DFT results

binary-encounter-Bethe (BEB) theory on Hartree-Fock orbitals with an ωB97M-V threshold run on gaseous SnMeCl2, name: dichloro(methyl)tin (remark: not checked against measurements) finished: electron-impact ionization rate coefficient (Maxwellian electrons, kT = 2 eV) = 3.4e-16 m³/s, electron-impact ionization rate coefficient (Maxwellian electrons, kT = 3 eV) = 2.8e-15 m³/s, electron-impact ionization rate coefficient (Maxwellian electrons, kT = 5 eV) = 1.8e-14 m³/s, electron-impact ionization rate coefficient (Maxwellian electrons, kT = 10 eV) = 9.4e-14 m³/s
binary-encounter-Bethe (BEB) theory on Hartree-Fock orbitals with an ωB97M-V threshold run on gaseous HfF2(OH)2, name: difluorodihydroxohafnium (remark: not checked against measurements; Hartree-Fock's electronic state may differ from DFT's) finished: electron-impact ionization rate coefficient (Maxwellian electrons, kT = 2 eV) = 4e-17 m³/s, electron-impact ionization rate coefficient (Maxwellian electrons, kT = 3 eV) = 5.5e-16 m³/s, electron-impact ionization rate coefficient (Maxwellian electrons, kT = 5 eV) = 5.5e-15 m³/s, electron-impact ionization rate coefficient (Maxwellian electrons, kT = 10 eV) = 4e-14 m³/s
binary-encounter-Bethe (BEB) theory on Hartree-Fock orbitals with an ωB97M-V threshold run on gaseous Cr(PF3)3, name: tris(trifluorophosphine)chromium (remark: not checked against measurements; Hartree-Fock's electronic state may differ from DFT's; a ground state's spin is unsure) finished: electron-impact ionization rate coefficient (Maxwellian electrons, kT = 2 eV) = 5.3e-16 m³/s, electron-impact ionization rate coefficient (Maxwellian electrons, kT = 3 eV) = 2.8e-15 m³/s, electron-impact ionization rate coefficient (Maxwellian electrons, kT = 5 eV) = 1.5e-14 m³/s, electron-impact ionization rate coefficient (Maxwellian electrons, kT = 10 eV) = 8.5e-14 m³/s
binary-encounter-Bethe (BEB) theory on Hartree-Fock orbitals with an ωB97M-V threshold run on gaseous B(CH2SiMe3)Cl2, name: dichloro(trimethylsilylmethyl)borane (remark: not checked against measurements) finished: electron-impact ionization rate coefficient (Maxwellian electrons, kT = 2 eV) = 3e-16 m³/s, electron-impact ionization rate coefficient (Maxwellian electrons, kT = 3 eV) = 3.1e-15 m³/s, electron-impact ionization rate coefficient (Maxwellian electrons, kT = 5 eV) = 2.4e-14 m³/s, electron-impact ionization rate coefficient (Maxwellian electrons, kT = 10 eV) = 1.4e-13 m³/s
binary-encounter-Bethe (BEB) theory on Hartree-Fock orbitals with an ωB97M-V threshold run on gaseous HfOBr, name: bromooxohafnium (remark: not checked against measurements; Hartree-Fock's electronic state may differ from DFT's) finished: electron-impact ionization rate coefficient (Maxwellian electrons, kT = 2 eV) = 5.7e-16 m³/s, electron-impact ionization rate coefficient (Maxwellian electrons, kT = 3 eV) = 3.5e-15 m³/s, electron-impact ionization rate coefficient (Maxwellian electrons, kT = 5 eV) = 1.8e-14 m³/s, electron-impact ionization rate coefficient (Maxwellian electrons, kT = 10 eV) = 8.1e-14 m³/s
binary-encounter-Bethe (BEB) theory on Hartree-Fock orbitals with an ωB97M-V threshold run on gaseous Hf(SiH3)(OMe)3, name: trimethoxo(silyl)hafnium (remark: not checked against measurements; Hartree-Fock's electronic state may differ from DFT's) finished: electron-impact ionization rate coefficient (Maxwellian electrons, kT = 2 eV) = 5.8e-16 m³/s, electron-impact ionization rate coefficient (Maxwellian electrons, kT = 3 eV) = 4.3e-15 m³/s, electron-impact ionization rate coefficient (Maxwellian electrons, kT = 5 eV) = 2.7e-14 m³/s, electron-impact ionization rate coefficient (Maxwellian electrons, kT = 10 eV) = 1.4e-13 m³/s
binary-encounter-Bethe (BEB) theory on Hartree-Fock orbitals with an ωB97M-V threshold run on gaseous PCl2Br, name: bromodichlorophosphine (remark: not checked against measurements) finished: electron-impact ionization rate coefficient (Maxwellian electrons, kT = 2 eV) = 2.7e-16 m³/s, electron-impact ionization rate coefficient (Maxwellian electrons, kT = 3 eV) = 2.5e-15 m³/s, electron-impact ionization rate coefficient (Maxwellian electrons, kT = 5 eV) = 1.7e-14 m³/s, electron-impact ionization rate coefficient (Maxwellian electrons, kT = 10 eV) = 9.2e-14 m³/s
binary-encounter-Bethe (BEB) theory on Hartree-Fock orbitals with an ωB97M-V threshold run on gaseous Ru(N2), name: (dinitrogen)ruthenium (remark: not checked against measurements; Hartree-Fock's electronic state may differ from DFT's) finished: electron-impact ionization rate coefficient (Maxwellian electrons, kT = 2 eV) = 1.1e-15 m³/s, electron-impact ionization rate coefficient (Maxwellian electrons, kT = 3 eV) = 5.5e-15 m³/s, electron-impact ionization rate coefficient (Maxwellian electrons, kT = 5 eV) = 2.4e-14 m³/s, electron-impact ionization rate coefficient (Maxwellian electrons, kT = 10 eV) = 9e-14 m³/s
binary-encounter-Bethe (BEB) theory on Hartree-Fock orbitals with an ωB97M-V threshold run on gaseous GaBr3, name: gallium tribromide (remark: not checked against measurements) finished: electron-impact ionization rate coefficient (Maxwellian electrons, kT = 2 eV) = 3.1e-16 m³/s, electron-impact ionization rate coefficient (Maxwellian electrons, kT = 3 eV) = 2.9e-15 m³/s, electron-impact ionization rate coefficient (Maxwellian electrons, kT = 5 eV) = 2e-14 m³/s, electron-impact ionization rate coefficient (Maxwellian electrons, kT = 10 eV) = 1e-13 m³/s
binary-encounter-Bethe (BEB) theory on Hartree-Fock orbitals with an ωB97M-V threshold run on gaseous GaCl3(OH2), name: aquatrichlorogallium (remark: not checked against measurements) finished: electron-impact ionization rate coefficient (Maxwellian electrons, kT = 2 eV) = 2e-16 m³/s, electron-impact ionization rate coefficient (Maxwellian electrons, kT = 3 eV) = 2.1e-15 m³/s, electron-impact ionization rate coefficient (Maxwellian electrons, kT = 5 eV) = 1.6e-14 m³/s, electron-impact ionization rate coefficient (Maxwellian electrons, kT = 10 eV) = 9e-14 m³/s
binary-encounter-Bethe (BEB) theory on Hartree-Fock orbitals with an ωB97M-V threshold run on gaseous pyridazine (remark: not checked against measurements) finished: electron-impact ionization rate coefficient (Maxwellian electrons, kT = 2 eV) = 3.1e-16 m³/s, electron-impact ionization rate coefficient (Maxwellian electrons, kT = 3 eV) = 2.3e-15 m³/s, electron-impact ionization rate coefficient (Maxwellian electrons, kT = 5 eV) = 1.4e-14 m³/s, electron-impact ionization rate coefficient (Maxwellian electrons, kT = 10 eV) = 7.4e-14 m³/s
binary-encounter-Bethe (BEB) theory on Hartree-Fock orbitals with an ωB97M-V threshold run on gaseous BCl2(OH), name: dichloro(hydroxy)borane (remark: not checked against measurements) finished: electron-impact ionization rate coefficient (Maxwellian electrons, kT = 2 eV) = 9.7e-17 m³/s, electron-impact ionization rate coefficient (Maxwellian electrons, kT = 3 eV) = 1.1e-15 m³/s, electron-impact ionization rate coefficient (Maxwellian electrons, kT = 5 eV) = 9.1e-15 m³/s, electron-impact ionization rate coefficient (Maxwellian electrons, kT = 10 eV) = 5.5e-14 m³/s